Formula; System; Functional; Remark; Result
bare θ-TaN(0001), ending in Ta; "surface Ta atom (bonded to H and 3 N, and to S of the adsorbate; level with the adsorbate-free surface's top heavy atom) beside reacted EtSH (split into C2H5 (on Ta), S (on Ta) and H (on Ta)), surface concentration Γ = 1.12 nm⁻²"; r2SCAN ΔSCF on r2SCAN+rVV10 geometries; "its lab check passed, but had no case like this; the surface is metastable, as it has a lower form; its calibration, in a metal, may not carry over; other products may be lower"; Ta 4f7/2 BE (vs. E_F, one-point calibration to experiment) 22.88 eV
bare W(110); Ta atom (bonded to 5 Cl, and to 3 W of the surface) of intact adsorbed TaCl5, coverage 0.88 per nm²; RPBE ΔSCF on r2SCAN+rVV10 geometries; "its lab check passed, but had no case like this; partly dissociated, with a bond stretched by over 18%; its calibration, in a metal, may not carry over; at best metastable, as a reacted form is lower; less sure for a transition metal in a compound"; Ta 4f7/2 BE (vs. E_F, one-point calibration to experiment) 23.66 eV
clean Ta(110) surface; "surface Ta atom (bonded to 10 Ta, and to Cl of the adsorbate; 0.1 Å above the adsorbate-free surface's top heavy atom; one of 6 alike) beside the adsorbed product of the step TiCl3* → TiCl2* + Cl* (earlier: TiCl4 dissociates at its bond to Cl), surface concentration Γ = 0.81 nm⁻²"; PBEsol ΔSCF on r2SCAN+rVV10 geometries; "its lab check passed, but had no case like this; may be in another magnetic state; the product may have lower forms"; "Ta 4f7/2 BE (vs. E_F, one-point calibration to experiment) 22.06 eV; Ta 4f7/2 binding energy shift relative to the substrate peak 0.49 eV"
clean Mo(110) surface; Ta atom (bonded to 5 F, and to Mo of the surface) of intact adsorbed TaF5, surface concentration Γ = 0.89 nm⁻²; RPBE ΔSCF on r2SCAN+rVV10 geometries; "its lab check passed, but had no case like this; partly dissociated, with a bond stretched by over 18%; its calibration, in a metal, may not carry over; less sure for a transition metal in a compound"; Ta 4f7/2 BE (vs. E_F, one-point calibration to experiment) 24.65 eV
amorphous Ta2O5 with 4.7 OH groups/nm²; "surface Ta atom (bonded to 5 O, and to Cl of the adsorbate; 1.9 Å below the adsorbate-free surface's top heavy atom) beside reacted SiH2Cl2 (split into ClH2Si (on O) and Cl (on Ta)), surface concentration Γ = 0.79 nm⁻²"; HSE06 ΔSCF on r2SCAN+rVV10 geometries; "its lab check passed, but had no case like this; one small patch, and a learned potential made the glass; the surface is metastable, as it has a lower form; its calibration, in a metal, may not carry over; other products may be lower; less sure for a transition metal in a compound"; Ta 4f7/2 core-level binding energy (CLBE, from the surface's pre-adsorption vacuum level, aligned to one measured peak) 31.03 eV
hydroxylated α-cristobalite SiO2(101) (single silanols, 4.9 OH/nm²); Ta atom (bonded to 5 Br, and to O of the surface) of intact adsorbed TaBr5, surface concentration Γ = 0.61 nm⁻²; PBEsol ΔSCF on r2SCAN+rVV10 geometries; "its lab check passed, but had no case like this; its calibration, in a metal, may not carry over; less sure for a transition metal in a compound"; Ta 4f7/2 core-level binding energy (CLBE, from the surface's pre-adsorption vacuum level, aligned to one measured peak) 31.72 eV
amorphous HfO2 with 6.7 OH groups/nm²; "Ta atom (in C8H24N4Ta; bonded to 4 N, and to 2 O of the surface) of the adsorbed product of the step O-H* + Ta(NMe2)5 → O-Ta(NMe2)4* + HNMe2, surface concentration Γ = 0.84 nm⁻²"; HSE06 ΔSCF on r2SCAN+rVV10 geometries; "its lab check passed, but had no case like this; one small patch, and a learned potential made the glass; its calibration, in a metal, may not carry over; the product may have lower forms; less sure for a transition metal in a compound"; Ta 4f7/2 core-level binding energy (CLBE, from the surface's pre-adsorption vacuum level, aligned to one measured peak) 29.83 eV
clean Ir(111) surface; Ta atom (bonded to 4 N, and to Ir of the surface) of intact adsorbed Ta(NtBu)(NEt2)3, surface concentration Γ = 0.63 nm⁻²; RPBE ΔSCF on r2SCAN+rVV10 geometries; "its lab check passed, but had no case like this; its calibration, in a metal, may not carry over; less sure for a transition metal in a compound"; Ta 4f7/2 BE (vs. E_F, one-point calibration to experiment) 23.68 eV